| Compound | Space group | System | Functional | Surface energy [J/m2] |
|---|---|---|---|---|
| cubic AsRhTe(001) slab | P213 | slab thickness = 6.2 Å | r2SCAN meta-GGA | 0.85 |